atomic Br adsorbed on Si-terminated NbSi2(10-12); optB88-vdW//rev-vdW-DF2 (remark: the same calculation in rev-vdW-DF2 missed its lab check); adsorption energy E_ads (negative = bound) -3.22 eV; formation energy with HBr(g) and H2(g) as reference states -1.59 eV
AlMe2(OiPr) adsorbed on fluorinated monoclinic HfO2(001), with 7.6 bridging F per nm², coverage 0.95 per nm², intact; rev-vdW-DF2//r2SCAN+rVV10 (remark: not checked against measurements; one of several forms of this termination; counts from the monomer, though the vapour can be largely dimers; the surface is metastable, as it has a lower form); adsorption energy (negative if bound) -2.52 eV
AlMe3 adsorbed on fluorinated wurtzite ZnO(0001), with 5.6 bridging F per nm², molecular adsorption, coverage 0.92 nm⁻²; ωB97M-V//r2SCAN+rVV10 (remark: not checked against measurements; the slab has an unscreened polarization field; counts from the monomer, though the vapour can be largely dimers; at best metastable, as a reacted form is lower in r2SCAN+rVV10; a bond of the surface opens); adsorption energy (negative if bound) -1.89 eV
SiMeCl3 adsorbed on a free monolayer of MoS2, molecular adsorption, coverage 0.72 nm⁻²; r2SCAN+rVV10 in VASP (remark: not checked against measurements); adsorption energy (negative if bound) -0.39 eV
W(CO)6/hydroxylated bixbyite Y2O3(111), bridging OH density 3.1 nm⁻², molecular adsorption, coverage 0.52 nm⁻²; rev-vdW-DF2//r2SCAN+rVV10 (remark: not checked against measurements); adsorption energy (negative if bound) -1.28 eV
SiH3Br on Si-terminated Mo5Si3(110); optB88-vdW//rev-vdW-DF2 (remark: the same calculation in rev-vdW-DF2 missed its lab check); adsorption energy E_ads (negative = bound) -1.24 eV; E_f [SiH4(g)/HBr(g)/H2(g) reference] -2.00 eV
SiMe3(NEt2) adsorbed on W(110), with half a layer of O in threefold hollows (2×1), molecular adsorption, coverage 0.88 nm⁻²; vdW-DF2 (remark: not checked against measurements); adsorption energy (negative if bound) -0.70 eV
iPrOH adsorbed on Si(100)-(2×1), with one OH and one H on each dimer, and every OH on the same side of the row, molecular adsorption, coverage 0.85 nm⁻²; RPBE-D3//r2SCAN+rVV10 (remark: not checked against measurements); adsorption energy (negative if bound) -0.75 eV
W(CO)6/NiAl(110) adsorption system with a bare substrate, molecular adsorption, coverage 1.08 nm⁻²; vdW-DF2 (remark: the same calculation in r2SCAN+rVV10 missed its lab check; at best metastable, as a reacted form is lower in r2SCAN+rVV10); adsorption energy (negative if bound) 0.82 eV
atomic O adsorbed on amorphous Si3N4 with 4.3 NH2 and 4.3 NH per nm², θ = 0.86 nm⁻²; rev-vdW-DF2//r2SCAN+rVV10 (remark: not checked against measurements; one small patch, and a learned potential made the glass; the surface is metastable, as it has a lower form; a bond of the surface opens); adsorption energy (negative if bound) -3.78 eV; adsorption energy relative to ½ O2 -0.70 eV
HfCp(NMe2)3 adsorbed on bare MgO(100), molecular adsorption, coverage 0.71 nm⁻²; rev-vdW-DF2//r2SCAN+rVV10 (remark: not checked against measurements); adsorption energy (negative if bound) -0.60 eV
Ni(dmap)2 adsorbed on Ni-terminated δ-Ni2Si(100) (axes b < a < c), dmap: 1-dimethylamino-2-propoxide; RPBE//rev-vdW-DF2 (remark: the same calculation in rev-vdW-DF2 missed its lab check); adsorption energy E_ads (negative = bound) -0.37 eV; energy of formation from Ni(s), CH4(g), H2O(g), NH3(g) and H2(g) 12.21 eV
MoCl5 on a clean germanium (100) surface, p(2×2) reconstruction with asymmetric (buckled) dimers, molecular adsorption, coverage 0.78 nm⁻²; HSE06-D3//r2SCAN+rVV10 (remark: the same calculation in r2SCAN+rVV10 missed its lab check); adsorption energy (negative if bound) -3.92 eV
tetrahydrofuran adsorbed on α-cristobalite SiO2(101) with 4.9 single silanols per nm², molecular adsorption, coverage 0.61 nm⁻²; ωB97M-V//r2SCAN+rVV10 (remark: the same calculation in r2SCAN+rVV10 missed its lab check); adsorption energy (negative if bound) -0.81 eV
EtNH2 adsorbed on amorphous Al2O3 with 7.2 OH per nm², molecular adsorption, coverage 0.90 nm⁻²; HSE06-D3//r2SCAN+rVV10 (remark: not checked against measurements; one small patch, and a learned potential made the glass; the surface is metastable, as it has a lower form); adsorption energy (negative if bound) -1.44 eV
Mo(NtBu)2(NMe2)2 adsorbed on hydroxylated monoclinic ZrO2(-111), with 4.5 bridging OH per nm², molecular adsorption, coverage 0.56 nm⁻²; RPBE-D3//r2SCAN+rVV10 (remark: not checked against measurements; a bond of the surface opens); adsorption energy (negative if bound) -1.85 eV